formula; space group; case; theory; remark; result
MnBaCO3F2; P63/m, #176; neutral Ba vacancy defect, 48-atom simulation cell; GAM; -; net spin magnetization integrated over the cell 28 Bohr magnetons
chalcopyrite magnesium silicon arsenide; I-42d, #122; Au substitutional on Mg, 1 of 16 replaced; PBEsol; doubtful: the moment doesn't fit the electron count, so bands are partly filled on this k-mesh; "net spin magnetization integrated over the cell 0.744 Bohr magnetons; largest single-site spin moment (m_max) 0.105 Bohr magnetons"
VSn3S6Se2; Cm; neutral Sn vacancy (next to 4 S and 2 Se), 24-atom cell; r²SCAN+D3(BJ)-ATM; -; "net spin magnetization integrated over the cell 0.000 Bohr magnetons; largest single-site spin moment (m_max) 0.000 Bohr magnetons"
PdRb2O2; Immm, #71; N substitutional on O, 1 of 14 replaced; PBEsol; -; "net spin magnetization integrated over the cell 1 Bohr magnetons; largest single-site spin moment (m_max) 0.421 Bohr magnetons"